Relaxed structures from a DFT study of these cases:
- an O vacancy with added 2 H near the interface of amorphous HfO2 on monolayer WS2
- an O vacancy near the interface of amorphous HfO2 on monolayer WS2

They can include metastable forms and reference structures, such as a clean host or a free molecule. Learned potentials proposed many of the starting structures, and made any amorphous part.

A periodic cell (H10Hf46O95S32W16), relaxed in r2SCAN+rVV10:
199
Lattice="12.6808 0 0 0 10.9819 0 0 0 19.6542" pbc="T T T"
S 1.423 1.458 1.507
S 4.577 1.465 1.503
S 7.743 1.457 1.484
S 10.944 1.461 1.513
S 2.999 4.201 1.538
S 6.159 4.199 1.502
S 9.353 4.181 1.497
S 12.528 4.188 1.502
S 1.429 6.941 1.494
S 7.741 6.941 1.48
S 10.936 6.928 1.464
S 4.566 6.963 1.535
S 3.017 9.703 1.488
S 6.163 9.706 1.517
S 9.351 9.714 1.483
S 12.539 9.706 1.468
W 9.335 0.548 3.049
W 9.336 6.029 3.033
W 1.432 8.777 3.043
W 7.755 8.774 3.042
W 10.949 8.77 3.013
W 3.003 0.54 3.071
W 12.526 0.532 3.068
W 6.165 0.55 3.068
W 1.418 3.278 3.089
W 4.59 3.283 3.08
W 7.754 3.287 3.051
W 10.937 3.291 3.075
W 3 6.036 3.089
W 6.169 6.034 3.066
W 12.521 6.027 3.051
W 4.583 8.79 3.078
S 1.422 1.434 4.645
S 4.576 1.45 4.647
S 10.91 1.445 4.628
S 7.751 1.464 4.623
S 6.183 4.206 4.63
S 9.336 4.212 4.618
S 12.514 4.214 4.639
S 10.914 6.946 4.577
S 1.413 6.957 4.631
S 4.595 6.956 4.644
S 7.765 6.952 4.61
S 2.995 9.7 4.638
S 6.186 9.694 4.636
S 9.36 9.666 4.564
S 12.524 9.663 4.593
S 3.012 4.202 4.659
H 3.029 0.462 6.342
H 8.955 10.105 6.697
H 11.257 7.43 6.923
H 8.998 3.42 7.169
O 11.836 10.65 7.277
H 2.355 2.212 7.368
O 12.042 2.555 7.404
H 6.236 5.443 7.431
O 12.105 7.505 7.378
O 9.086 10.783 7.37
Hf 10.665 1.196 7.55
O 1.518 4.72 7.649
O 6.642 6.314 7.578
O 3.561 6.628 7.646
O 5.243 3.876 7.793
O 8.927 2.817 7.93
O 4.258 9.752 7.897
O 1.845 9.722 8.015
Hf 3.018 0.507 8.226
O 5.067 1.11 8.284
Hf 3.53 4.751 8.284
O 10.983 4.969 8.389
Hf 12.596 9.283 8.422
Hf 0.916 2.913 8.532
O 7.485 8.988 8.509
Hf 0.046 5.85 8.591
Hf 6.512 2.595 8.678
Hf 3.203 8.208 8.706
Hf 5.904 10.229 8.888
O 1.241 7.492 9.119
O 1.084 1.071 9.235
O 7.433 0.702 9.258
Hf 7.139 7.056 9.287
O 10.421 0.719 9.449
O 9.049 6.406 9.447
O 10.634 8.83 9.423
Hf 9.041 10.054 9.419
O 2.91 3.172 9.575
O 7.415 4.374 9.568
Hf 9.547 4.378 9.642
O 5.235 8.048 9.643
O 0.565 4.294 9.99
O 3.635 5.536 10.17
O 3.127 0.047 10.319
O 0.372 9.694 10.38
O 5.888 2.537 10.549
O 12.116 6.542 10.475
O 11.104 3.182 10.601
O 3.001 8.229 10.845
O 5.762 10.563 10.829
O 8.38 8.529 10.867
O 8.53 2.659 11.035
Hf 10.143 7.339 10.963
O 6.473 6.208 11.119
Hf 1.172 0.473 11.179
Hf 0.816 7.926 11.217
Hf 10.286 1.554 11.343
O 8.834 10.924 11.325
O 10.184 5.321 11.414
Hf 4.576 6.909 11.361
Hf 7.068 1.072 11.45
Hf 2.872 3.984 11.458
Hf 6.797 4.159 11.575
Hf 12.125 4.689 11.712
Hf 3.996 10.131 11.879
O 1.467 5.43 12.009
O 1.748 2.276 12.084
O 12.019 0.741 12.209
O 11.57 8.255 12.155
O 4.823 4.31 12.276
O 5.23 8.563 12.507
O 2.019 10.214 12.518
Hf 8.203 9.286 12.785
O 9.222 7.38 13.011
O 4.476 0.583 13.088
O 6.796 2.439 13.057
O 8.146 4.67 13.06
O 1.432 7.866 13.081
O 3.707 6.561 13.216
O 7.103 10.884 13.209
O 9.769 1.685 13.317
O 12.255 3.546 13.394
O 9.902 9.818 13.546
O 2.75 3.994 13.687
O 12.121 6.118 13.65
Hf 1.755 6.059 14.031
Hf 11.003 7.93 14.087
Hf 11.142 0.347 14.157
Hf 1.29 2.568 14.156
O 5.979 5.954 14.226
Hf 8.49 3.005 14.304
Hf 8.015 6.274 14.421
Hf 5.01 7.765 14.373
O 7.161 8.313 14.434
Hf 1.562 9.432 14.419
Hf 5.844 0.87 14.472
Hf 4.6 4.464 14.475
O 12.204 9.569 14.585
O 1.676 0.526 14.691
O 3.518 9.084 14.867
O 4.752 2.497 15.152
Hf 11.518 4.762 15.201
O 9.954 6.157 15.159
O 0.897 4.544 15.336
O 12.406 1.748 15.371
O 1.338 7.513 15.419
O 10.141 3.256 15.488
O 7.771 4.514 15.534
O 3.374 5.764 15.526
O 7.482 1.776 15.555
O 5.671 10.267 15.683
O 10.15 0.524 15.834
O 9.878 8.698 15.904
O 2.232 2.583 16.123
O 11.946 6.544 16.423
O 5.207 7.777 16.402
O 7.815 6.913 16.504
O 5.256 4.489 16.627
Hf 7.053 8.876 16.63
Hf 1.248 0.71 16.742
O 1.606 9.657 16.676
Hf 3.86 9.494 16.881
Hf 11.186 2.077 17.064
Hf 4.2 2.452 17.118
Hf 10.129 7.1 17.133
O 11.791 4.079 17.184
O 8.043 10.516 17.185
O 3.31 0.52 17.319
Hf 1.194 3.974 17.31
Hf 0.789 7.715 17.283
O 12.036 0.113 17.436
Hf 7.168 5.055 17.357
Hf 10.221 10.172 17.385
Hf 7.713 1.546 17.524
Hf 3.769 5.971 17.484
O 3.028 7.897 17.836
O 5.769 1.558 17.933
O 1.585 5.909 17.883
O 0.514 2.206 18.033
O 11.559 8.449 17.962
O 3.212 3.981 18.079
O 9.713 1.259 18.219
O 7.805 3.424 18.169
O 5.614 9.431 18.171
O 9.136 5.649 18.255
O 8.899 8.495 18.277
O 5.641 6.068 18.542
H 5.805 10.299 18.557
H 9.513 4.865 18.673
H 5.799 6.854 19.08
H 8.768 8.307 19.212

A periodic cell (H10Hf46O95S32W16, charge +1, net moment 1 μB), relaxed in r2SCAN+rVV10:
199
Lattice="12.6808 0 0 0 10.9819 0 0 0 19.6542" pbc="T T T"
S 1.448 1.368 1.542
S 7.725 1.386 1.451
S 6.174 4.108 1.526
S 9.376 4.085 1.513
S 12.549 4.086 1.531
S 1.457 6.844 1.525
S 10.961 6.829 1.478
S 7.767 6.859 1.495
S 3.046 9.614 1.534
S 6.19 9.622 1.541
S 9.391 9.63 1.518
S 12.582 9.603 1.494
S 10.95 1.341 1.563
S 4.593 1.372 1.552
S 3.019 4.105 1.572
S 4.589 6.88 1.566
W 9.356 5.936 3.049
W 11.01 8.658 3.037
W 12.573 0.412 3.097
W 3.012 0.452 3.116
W 6.212 0.476 3.101
W 9.245 0.504 3.073
W 1.437 3.187 3.128
W 4.609 3.199 3.119
W 7.768 3.18 3.07
W 10.952 3.196 3.098
W 3.026 5.94 3.119
W 6.199 5.946 3.084
W 12.536 5.931 3.074
W 1.458 8.677 3.08
W 4.619 8.706 3.113
W 7.78 8.686 3.064
S 10.903 1.334 4.642
S 9.355 4.119 4.638
S 10.932 6.845 4.603
S 7.794 6.865 4.628
S 9.396 9.586 4.57
S 12.558 9.56 4.627
S 1.427 1.349 4.686
S 4.609 1.364 4.677
S 7.743 1.407 4.707
S 3.036 4.116 4.696
S 6.214 4.123 4.652
S 12.523 4.123 4.662
S 1.434 6.852 4.659
S 4.632 6.863 4.66
S 3.026 9.591 4.67
S 6.223 9.607 4.668
H 8.94 10.068 6.647
H 11.385 7.354 6.808
H 8.969 3.401 7.12
O 9.102 10.715 7.348
O 11.873 10.65 7.311
H 2.33 2.059 7.383
O 12.015 2.539 7.401
H 6.301 5.433 7.358
O 12.154 7.457 7.39
Hf 10.639 1.153 7.466
O 6.596 6.325 7.59
O 3.58 6.682 7.551
O 1.598 4.649 7.704
O 5.251 3.862 7.79
O 8.907 2.842 7.917
O 4.236 9.786 7.86
O 1.85 9.741 8.006
Hf 3.593 4.859 8.202
O 5.009 1.131 8.305
Hf 3.003 0.435 8.363
O 11.103 4.902 8.448
Hf 12.577 9.254 8.438
Hf 0.861 2.866 8.493
O 7.481 8.986 8.498
Hf 6.582 2.621 8.634
Hf 0.111 5.849 8.591
Hf 3.224 8.206 8.701
Hf 5.916 10.238 8.85
O 1.28 7.493 9.119
O 7.415 0.704 9.198
O 1.081 1.09 9.29
Hf 7.151 7.059 9.277
O 10.384 0.731 9.396
O 9.074 6.383 9.408
O 10.655 8.828 9.414
Hf 9.048 10.043 9.39
O 7.409 4.388 9.548
O 3.141 3.059 9.617
Hf 9.555 4.366 9.631
O 5.217 8.049 9.603
H 3.977 2.558 9.699
O 0.773 4.182 10.087
O 3.558 5.57 10.102
O 3.145 0.11 10.305
O 12.141 6.502 10.443
O 0.41 9.684 10.38
O 5.872 2.549 10.495
O 11.143 3.175 10.575
O 3.014 8.256 10.844
O 8.394 8.515 10.84
O 5.758 10.566 10.787
O 8.529 2.666 10.963
Hf 10.147 7.329 10.953
O 6.465 6.23 11.091
Hf 1.115 0.484 11.24
Hf 0.827 7.898 11.233
Hf 10.264 1.556 11.296
O 8.805 10.93 11.283
Hf 7.049 1.084 11.429
O 10.193 5.308 11.405
Hf 4.56 6.887 11.367
Hf 2.745 4.07 11.509
Hf 6.761 4.181 11.556
Hf 12.124 4.678 11.705
Hf 4.017 10.129 11.878
O 1.43 5.566 12.009
O 1.756 2.301 12.095
O 11.577 8.238 12.121
O 11.995 0.752 12.184
O 4.77 4.407 12.201
O 5.238 8.568 12.473
O 2.05 10.265 12.518
Hf 8.191 9.298 12.762
O 4.511 0.601 13.039
O 6.781 2.472 13.004
O 8.12 4.697 13.022
O 9.225 7.395 12.988
O 1.429 7.931 13.094
O 3.689 6.607 13.223
O 7.105 10.911 13.186
O 9.748 1.716 13.267
O 12.266 3.579 13.382
O 9.891 9.84 13.507
O 2.713 4.067 13.649
O 12.122 6.156 13.674
Hf 1.723 6.125 14.066
Hf 10.991 7.965 14.082
Hf 11.105 0.386 14.156
Hf 1.284 2.601 14.183
O 5.965 5.99 14.195
Hf 8.48 3.04 14.286
Hf 8.01 6.303 14.406
Hf 5.015 7.814 14.372
O 7.161 8.336 14.412
Hf 1.551 9.484 14.435
Hf 5.845 0.898 14.469
Hf 4.578 4.528 14.476
O 12.191 9.62 14.539
O 1.678 0.57 14.688
O 3.507 9.112 14.853
O 4.726 2.534 15.104
Hf 11.504 4.802 15.221
O 9.949 6.199 15.151
O 0.884 4.577 15.344
O 12.391 1.778 15.354
O 1.292 7.567 15.434
O 7.471 1.808 15.525
O 10.133 3.286 15.455
O 7.759 4.549 15.504
O 3.343 5.801 15.528
O 5.659 10.277 15.647
O 10.123 0.562 15.818
O 9.903 8.727 15.883
O 2.218 2.628 16.116
O 5.193 7.8 16.397
O 11.934 6.553 16.468
O 7.812 6.945 16.485
O 5.242 4.529 16.579
Hf 7.038 8.9 16.647
Hf 1.24 0.747 16.748
O 1.592 9.697 16.672
Hf 3.848 9.529 16.879
Hf 11.173 2.102 17.062
Hf 4.192 2.495 17.091
Hf 10.116 7.137 17.142
O 8.034 10.547 17.131
O 11.775 4.096 17.183
O 3.304 0.558 17.294
Hf 1.181 4.011 17.326
Hf 7.169 5.084 17.344
Hf 0.768 7.751 17.313
O 12.023 0.143 17.406
Hf 10.206 10.204 17.381
Hf 7.703 1.57 17.513
Hf 3.759 6.011 17.492
O 3.011 7.934 17.825
O 5.756 1.594 17.884
O 1.576 5.945 17.889
O 0.506 2.231 18.027
O 11.539 8.491 17.966
O 7.811 3.448 18.123
O 3.209 4.019 18.063
O 9.702 1.272 18.201
O 9.118 5.675 18.238
O 5.598 9.475 18.156
O 8.871 8.54 18.255
O 5.637 6.053 18.525
H 5.782 10.323 18.587
H 9.488 4.925 18.72
H 5.79 6.702 19.223
H 8.774 8.441 19.211

A periodic cell (H10Hf46O95S32W16, charge +1, net moment 1 μB), relaxed in r2SCAN+rVV10:
199
Lattice="12.6808 0 0 0 10.9819 0 0 0 19.6542" pbc="T T T"
S 1.427 1.366 1.548
S 7.711 1.384 1.459
S 6.154 4.109 1.532
S 9.355 4.085 1.519
S 12.529 4.086 1.537
S 1.436 6.844 1.532
S 10.94 6.832 1.485
S 7.746 6.861 1.502
S 3.024 9.614 1.543
S 9.367 9.63 1.527
S 12.559 9.603 1.502
S 10.927 1.341 1.572
S 4.574 1.369 1.567
S 2.999 4.105 1.578
S 4.568 6.88 1.572
S 6.17 9.621 1.55
W 10.986 8.661 3.045
W 2.986 0.449 3.126
W 12.552 0.415 3.105
W 6.201 0.474 3.11
W 9.229 0.5 3.085
W 1.416 3.186 3.135
W 4.59 3.204 3.126
W 7.749 3.18 3.077
W 10.932 3.197 3.105
W 3.005 5.94 3.126
W 6.178 5.947 3.091
W 9.336 5.937 3.055
W 12.515 5.931 3.081
W 1.435 8.676 3.088
W 4.597 8.705 3.121
W 7.76 8.685 3.074
S 9.335 4.12 4.644
S 10.91 6.845 4.608
S 7.775 6.863 4.634
S 9.374 9.584 4.585
S 12.535 9.561 4.633
S 10.886 1.339 4.652
S 1.402 1.351 4.694
S 4.593 1.363 4.681
S 7.726 1.41 4.717
S 3.014 4.115 4.702
S 6.195 4.125 4.658
S 12.503 4.123 4.669
S 1.412 6.851 4.666
S 4.61 6.862 4.67
S 3.002 9.588 4.679
S 6.202 9.606 4.678
H 8.961 10.119 6.654
H 11.303 7.378 6.848
H 5.021 1.237 7.081
H 8.98 3.447 7.149
H 6.259 5.471 7.327
O 11.88 10.659 7.306
H 2.347 1.994 7.351
O 12.055 2.563 7.439
O 12.104 7.482 7.385
O 9.111 10.761 7.363
Hf 10.69 1.187 7.483
O 6.647 6.327 7.561
O 3.592 6.605 7.62
O 1.572 4.679 7.651
O 5.317 3.85 7.797
O 8.904 2.892 7.947
O 4.217 9.815 7.898
O 1.828 9.737 7.993
O 5.066 1.151 8.054
Hf 3.589 4.731 8.274
Hf 2.891 0.411 8.415
O 11.024 4.963 8.378
Hf 12.544 9.246 8.438
Hf 0.938 2.914 8.543
O 7.512 8.954 8.495
Hf 0.082 5.839 8.572
Hf 6.702 2.73 8.693
Hf 3.217 8.172 8.67
Hf 5.943 10.138 8.846
O 1.272 7.489 9.086
O 7.357 0.696 9.186
O 1.033 1.065 9.287
Hf 7.17 6.997 9.284
O 10.384 0.753 9.408
O 9.105 6.446 9.417
O 10.655 8.869 9.425
Hf 9.049 10.072 9.393
O 2.934 3.149 9.539
Hf 9.593 4.425 9.634
O 7.43 4.494 9.569
O 5.255 8.063 9.578
O 0.58 4.273 9.998
O 3.651 5.539 10.146
O 3.139 0.151 10.329
O 12.13 6.553 10.436
O 0.414 9.68 10.371
O 5.893 2.577 10.483
O 11.088 3.214 10.615
O 3.024 8.262 10.797
O 5.716 10.571 10.753
O 8.481 2.665 10.921
O 8.395 8.545 10.857
Hf 10.16 7.37 10.973
O 6.466 6.238 11.131
Hf 1.091 0.492 11.244
Hf 0.838 7.907 11.211
Hf 10.238 1.579 11.302
O 8.782 10.955 11.283
Hf 7.012 1.079 11.421
Hf 2.861 3.995 11.447
O 10.198 5.358 11.416
Hf 4.571 6.933 11.351
Hf 6.784 4.182 11.596
Hf 12.132 4.712 11.723
Hf 4.008 10.159 11.903
O 1.475 5.478 11.979
O 1.74 2.296 12.076
O 11.599 8.264 12.141
O 11.974 0.754 12.174
O 4.815 4.308 12.259
O 5.224 8.596 12.486
O 2.037 10.25 12.505
Hf 8.198 9.303 12.775
O 4.531 0.648 13.02
O 6.812 2.461 13.018
O 8.155 4.686 13.04
O 9.236 7.406 13.004
O 1.462 7.901 13.066
O 3.714 6.583 13.184
O 7.084 10.897 13.178
O 9.745 1.722 13.274
O 12.266 3.57 13.387
O 9.9 9.848 13.51
O 12.136 6.141 13.639
O 2.743 4.032 13.664
Hf 1.756 6.09 14.026
Hf 11.007 7.959 14.089
Hf 11.115 0.387 14.152
Hf 1.296 2.602 14.169
O 5.982 5.968 14.193
Hf 8.492 3.033 14.311
Hf 8.02 6.301 14.415
Hf 5.014 7.781 14.368
O 7.155 8.329 14.413
Hf 1.559 9.461 14.42
Hf 5.862 0.897 14.479
Hf 4.596 4.491 14.477
O 12.201 9.618 14.545
O 1.684 0.559 14.673
O 3.525 9.117 14.834
O 4.742 2.512 15.13
O 9.958 6.179 15.146
Hf 11.522 4.791 15.204
O 0.903 4.574 15.334
O 12.403 1.772 15.357
O 1.319 7.546 15.403
O 7.477 1.798 15.546
O 10.146 3.278 15.468
O 7.764 4.544 15.518
O 3.381 5.817 15.503
O 5.666 10.289 15.664
O 10.133 0.556 15.816
O 9.902 8.718 15.878
O 2.227 2.614 16.117
O 11.945 6.568 16.418
O 5.202 7.799 16.387
O 7.821 6.94 16.488
O 5.25 4.517 16.594
Hf 7.045 8.896 16.644
Hf 1.245 0.738 16.733
O 1.603 9.685 16.65
Hf 3.858 9.526 16.867
Hf 11.184 2.1 17.062
Hf 4.197 2.481 17.11
Hf 10.129 7.126 17.134
O 8.041 10.54 17.138
O 11.789 4.102 17.174
O 3.306 0.546 17.299
Hf 1.191 4.001 17.317
Hf 0.784 7.743 17.281
O 12.032 0.133 17.404
Hf 7.173 5.08 17.354
Hf 10.216 10.197 17.375
Hf 7.707 1.561 17.536
Hf 3.767 6.005 17.478
O 3.021 7.929 17.811
O 5.759 1.586 17.914
O 1.584 5.94 17.866
O 0.508 2.225 18.02
O 11.555 8.475 17.953
O 7.814 3.443 18.135
O 3.212 4.016 18.063
O 9.713 1.266 18.203
O 9.129 5.67 18.239
O 5.604 9.457 18.157
O 8.892 8.532 18.255
O 5.639 6.066 18.525
H 5.787 10.302 18.594
H 9.5 4.918 18.718
H 5.79 6.746 19.193
H 8.798 8.429 19.21

A periodic cell (H10Hf46O95S32W16), relaxed in r2SCAN+rVV10:
199
Lattice="12.6808 0 0 0 10.9819 0 0 0 19.6542" pbc="T T T"
S 7.653 1.435 1.313
S 1.361 1.434 1.519
S 4.528 1.432 1.533
S 9.287 4.143 1.515
S 12.456 4.144 1.522
S 2.938 4.165 1.547
S 6.119 4.163 1.517
S 1.368 6.901 1.502
S 4.512 6.938 1.528
S 7.695 6.939 1.472
S 10.877 6.892 1.458
S 2.961 9.675 1.505
S 6.111 9.709 1.528
S 9.315 9.724 1.51
S 12.499 9.665 1.477
S 10.856 1.398 1.569
W 9.269 6.023 3.036
W 10.935 8.718 3.022
W 7.703 8.761 3.042
W 2.925 0.512 3.085
W 12.501 0.469 3.084
W 6.214 0.59 3.076
W 9.089 0.626 3.061
W 7.696 3.138 3.056
W 1.356 3.251 3.111
W 4.533 3.263 3.09
W 10.869 3.254 3.099
W 2.949 6.002 3.091
W 6.132 6.031 3.058
W 12.45 5.992 3.061
W 1.376 8.735 3.054
W 4.527 8.76 3.081
S 9.311 9.683 4.54
S 4.542 1.426 4.64
S 10.814 1.38 4.638
S 6.149 4.181 4.614
S 9.254 4.179 4.627
S 1.357 6.912 4.636
S 4.554 6.924 4.637
S 7.712 6.949 4.608
S 10.848 6.911 4.598
S 12.481 9.616 4.606
S 2.951 9.66 4.627
S 6.138 9.691 4.636
S 1.355 1.414 4.672
S 2.965 4.178 4.67
S 12.443 4.185 4.652
S 7.662 1.474 4.808
H 8.894 10.088 6.644
H 1.92 9.806 6.735
H 11.273 7.209 6.86
H 8.977 3.414 7.139
H 2.362 2.14 7.349
H 6.309 5.476 7.326
O 11.89 10.685 7.312
O 11.98 2.554 7.391
O 12.044 7.385 7.423
O 9.121 10.685 7.373
Hf 10.618 1.168 7.45
O 1.662 9.249 7.481
O 6.692 6.331 7.572
O 1.602 4.705 7.692
O 3.648 6.678 7.664
O 8.916 2.865 7.945
O 5.327 3.906 7.852
O 5.27 1.217 8.224
Hf 3.614 4.816 8.271
O 3.937 10.112 8.265
Hf 12.436 9.205 8.385
Hf 0.85 2.914 8.451
O 11.101 4.913 8.466
O 7.473 8.981 8.524
Hf 0.126 5.846 8.647
Hf 6.711 2.691 8.66
Hf 3.152 8.261 8.665
Hf 3.347 1.137 8.775
Hf 5.894 10.226 8.869
O 1.264 7.517 9.16
O 7.454 0.646 9.276
O 1.156 1.145 9.268
Hf 7.184 7.028 9.286
O 10.378 0.739 9.397
O 9.121 6.422 9.437
O 10.642 8.825 9.422
Hf 9.019 10.057 9.414
O 3.109 3.063 9.541
O 5.235 8.097 9.528
O 7.467 4.466 9.598
Hf 9.605 4.39 9.674
O 0.683 4.223 10.018
O 3.619 5.519 10.182
O 0.449 9.758 10.233
O 5.965 2.555 10.507
O 12.179 6.543 10.518
O 3.161 0.415 10.595
O 11.153 3.176 10.623
O 3.02 8.351 10.781
O 5.684 10.61 10.789
O 8.398 8.512 10.872
O 8.548 2.659 10.959
Hf 10.175 7.334 10.99
O 6.427 6.229 11.101
Hf 1.107 0.529 11.213
Hf 0.815 8.026 11.229
Hf 10.277 1.55 11.308
Hf 4.562 7.007 11.289
O 8.835 10.915 11.333
Hf 7.076 1.067 11.438
O 10.23 5.324 11.427
Hf 2.889 3.984 11.508
Hf 6.8 4.171 11.599
Hf 12.178 4.676 11.734
O 1.49 5.4 12.039
Hf 3.989 10.193 11.998
O 1.717 2.325 12.098
O 11.6 8.327 12.134
O 11.994 0.737 12.194
O 4.843 4.208 12.292
O 5.23 8.594 12.486
O 1.946 10.184 12.47
Hf 8.212 9.277 12.791
O 6.848 2.423 13.048
O 8.177 4.663 13.049
O 9.264 7.38 13.007
O 3.729 6.553 13.111
O 1.478 7.862 13.064
O 4.471 0.61 13.19
O 7.067 10.857 13.179
O 9.766 1.697 13.288
O 12.263 3.563 13.421
O 12.137 6.143 13.639
O 9.899 9.825 13.557
O 2.781 4 13.696
Hf 1.79 6.072 14.031
Hf 11.017 7.945 14.112
Hf 11.129 0.368 14.164
Hf 1.301 2.587 14.185
O 6.006 5.931 14.167
Hf 8.512 3.005 14.342
Hf 5.011 7.721 14.347
Hf 8.037 6.275 14.421
O 7.162 8.295 14.407
Hf 1.565 9.436 14.425
Hf 5.917 0.879 14.529
Hf 4.64 4.448 14.484
O 12.214 9.592 14.561
O 1.687 0.537 14.665
O 3.548 9.109 14.798
O 4.788 2.495 15.165
Hf 11.54 4.783 15.206
O 9.971 6.161 15.162
O 0.929 4.57 15.34
O 12.418 1.755 15.368
O 1.341 7.532 15.403
O 10.172 3.266 15.479
O 7.773 4.526 15.525
O 3.444 5.851 15.462
O 7.519 1.778 15.605
O 5.693 10.281 15.714
O 10.16 0.537 15.83
O 9.922 8.69 15.892
O 2.238 2.596 16.12
O 11.966 6.566 16.414
O 5.213 7.779 16.358
O 7.835 6.918 16.492
O 5.268 4.52 16.594
O 1.627 9.67 16.64
Hf 1.259 0.722 16.735
Hf 7.064 8.869 16.659
Hf 3.888 9.515 16.853
Hf 11.2 2.088 17.074
Hf 4.208 2.465 17.127
O 8.063 10.517 17.142
O 11.81 4.096 17.177
Hf 10.153 7.109 17.156
O 3.323 0.527 17.293
Hf 1.208 3.99 17.324
Hf 0.806 7.735 17.285
O 12.058 0.114 17.408
Hf 7.194 5.065 17.366
Hf 10.235 10.184 17.393
Hf 3.797 6.005 17.465
Hf 7.713 1.527 17.628
O 1.609 5.934 17.85
O 3.042 7.922 17.794
O 5.757 1.596 17.937
O 0.523 2.212 18.019
O 3.228 4.019 18.048
O 11.58 8.461 17.959
O 7.857 3.426 18.12
O 9.746 1.234 18.214
O 5.624 9.355 18.168
O 9.139 5.66 18.25
O 8.915 8.514 18.263
O 5.656 6.064 18.514
H 9.494 4.941 18.791
H 5.817 10.087 18.77
H 5.794 6.701 19.227
H 8.818 8.436 19.222
